## Bi2Te3, sheet, two layers, turned 180°, Te over Te
HSE06 hybrid DFT results
calculated E<sub>g</sub>^dir: 1.351 eV

## MgSiO<sub>3</sub> in C2/m
HSE06@PBE results
calculated band-gap energy: 6.28 eV
measured: MgSiO3 (enstatite, Pbca): band gap 8.8 eV (300 K, normal-incidence specular reflectance)

## Ba<sub>4</sub>BiSb in I4mm, 1 + 1 superlattice
WC results
volume per atom: 41.7 A^3/atom

## TaMoS<sub>4</sub> in P-6m2
rev-vdW-DF2 results
formation enthalpy: -1.11 eV/atom

## TiSe2, sheet
DFT-LDA results
average DOS within approximately ±0.2 eV of the Fermi level: 0.317 states/eV per atom

## ZrTiSiGe in Pm
r2SCAN meta-GGA results
volume per atom: 16.8 A^3/atom

## CsTlCl3 in Fm-3m
GGA-PBE results
a: 11.34 Å
ρ<sub>calc</sub>: 4.042 g/cm³
⟨d<sub>NN</sub>⟩: 2.955 Å
average nearest-neighbor distance around Tl (CN = 6): 2.835 Å

## RuPtNi<sub>2</sub>Si<sub>4</sub> in Pm, 1 + 1 superlattice
WC results
remark: doubtful: the average over energy may be far from the value at the Fermi level itself, and can even change the other way
average DOS within approximately ±0.4 eV of the Fermi level: 0.329 states/eV per atom

## HfZrV<sub>2</sub>Si<sub>2</sub>Ge<sub>2</sub> in Pmm2, 1 + 1 superlattice
rVV10 results
remark: doubtful: it includes the strain energy of another functional's geometry
formation enthalpy: -0.19 eV/atom

## CoPdPtNi<sub>2</sub> in Pm, 1 + 1 superlattice
PET-OMat-S (machine-learned potential) results
arithmetic mean of the Voigt and Reuss shear moduli: 84.87 GPa
VRH Young's modulus: 222.3 GPa
ν (Hill average): 0.310
longitudinal wave speed c<sub>L</sub> in a polycrystal: 5.011 km s⁻¹
shear sound speed (polycrystalline): 2.630 km s⁻¹
elastic Debye temperature θ<sub>D</sub>: 373.1 K

## InAlN<sub>2</sub> in I-42d
GGA-PBE results
calculated band-gap energy: 1.30 eV
measured: Al0.5In0.5N (alloy, wurtzite, P63mc): optical gap 2.56 eV (film, sputtered on sapphire, degenerate n-type 10^20-10^21 cm-3, Burstein-Moss shifted)

## Sn<sub>2</sub>Pb<sub>2</sub>SSe<sub>3</sub> in Pm, 2 + 2 superlattice
rev-vdW-DF2 results
volume per atom: 27.9 A^3/atom